{"compound": "otherwise H-covered diamond(111)", "system": "reaction C2H2(g) → C2H2* (addition to dangling bonds; one C atom bonds to the bare site) at a bare C atom, a neighbouring C bears H, 0.88 nm² cell", "method": "HSE06-D3(BJ)//r2SCAN+rVV10", "remark": "r2SCAN+rVV10 missed its lab check on barriers", "activation barrier from the adsorbed state [eV]": 0.35, "relative energy of the transition state (zero = separated reactants) [eV]": 0.11, "reverse activation barrier Ea(rev) [eV]": 1.22, "overall reaction barrier, maximum energy rise from any state to a subsequent state [eV]": 0.35}
{"compound": "Al adatom on Al-terminated θ-CuAl2(001)", "system": "most stable termination, unreconstructed", "method": "r²SCAN", "remark": "not checked against measurements", "ΔEf^eff vs. stoichiometric bulk at 300 °C [eV]": 0.57}
{"compound": "wurtzite GaN containing 33.3 at.% gadolinium relative to total cations", "system": "zero pressure, single Ga32Gd16N48 SQS realization, uniform (no nucleation or domain walls) switching through the layered hexagonal structure", "method": "r2SCAN+rVV10", "remark": "4f levels left out", "volume per cation site at the transition state [Å³]": 26.77, "axial ratio c/a of the saddle-point configuration": 1.383, "calculated VBM–CBM gap (at the transition state) [eV]": 1.49}
{"compound": "beta-silicon nitride", "system": "O_i-O_i complex, charge -1, spin 1/2, about C1 symmetry, nucleus: O with 2 Si at 1.64 to 1.69 Å, part of the defect, 2.24 Å from the atom with the most spin", "method": "HSE", "atomic p spin population ρp (PAW sphere) [electrons]": 0.071}
{"compound": "amorphous Ta2O5 with 4.7 OH per nm²", "system": "HfCl4 adsorbed on a full inhibitor layer of aniline (bound by aniline + OH* → C6H6N* + H2O; 3.9 per nm²), 1.27 nm² cell", "method": "transition-state theory on optB88-vdW//r2SCAN+rVV10", "remark": "not checked against measurements; one patch of a glass that a learned potential made; the slab has a lower form; with estimated vibrations", "molecular desorption activation energy from the local Arrhenius slope at 250 °C [eV]": 0.70, "log10 k_des (k_des in s⁻¹) for desorption of the intact molecule at 150 °C": 9.1, "log10 k_des (k_des in s⁻¹) for desorption of the intact molecule at 250 °C": 10.7, "log10 k_des (k_des in s⁻¹) for desorption of the intact molecule at 350 °C": 11.8}
{"compound": "gas-phase dissociative ionization e⁻ + GeH2Et → GeH2 + C2H5⁺ + 2 e⁻", "method": "ωB97M-V//ωB97X-D3(BJ)", "remark": "not checked against measurements", "0 K thermochemical limit for the reaction [eV]": 9.92}
{"compound": "wurtzite GaN", "space_group": "P63mc", "system": "Mn on Ga's site, charge -1, 5 unpaired electrons, no free-carrier scattering, 1e20 defects/cm³", "method": "HSE06 (partly with r2SCAN force constants) + T-matrix and Boltzmann transport", "remark": "the same calculation in r2SCAN missed its lab check on dopants that give free carriers; leaves out scattering by the defect's spin or reorientation", "average phonon-defect scattering rate at 1 THz due to the mass difference only [ns⁻¹]": 0.0019, "average phonon-defect scattering rate at 1.5 THz due to the mass difference only [ns⁻¹]": 0.010, "average phonon-defect scattering rate at 2 THz due to the mass difference only [ns⁻¹]": 0.033, "average phonon-defect scattering rate at 3 THz due to the mass difference only [ns⁻¹]": 0.19, "average phonon-defect scattering rate at 4 THz due to the mass difference only [ns⁻¹]": 0.87, "average phonon-defect scattering rate at 6 THz due to the mass difference only [ns⁻¹]": 6.8}
{"compound": "clean NiAl(110) surface", "system": "F atom (in F5W; bonded to W; one of 2 alike) of reacted WF6 (split into F5W (on Al and Ni) and F (on Al)), coverage = 1.08/nm2", "method": "r2SCAN+rVV10", "remark": "other products may be lower", "interatomic distance between bonded F and W atoms [Å]": 1.85, "height relative to the topmost heavy atom of the surface before adsorption [Å]": 2.9}